BeCd2MgS4 [#6] by GGA-PBEsol → energy of formation -0.89 eV per atom
ordered GaAlSTe1.5Se0.5 [#1] by GGA-PBEsol → energy of formation -0.54 eV per atom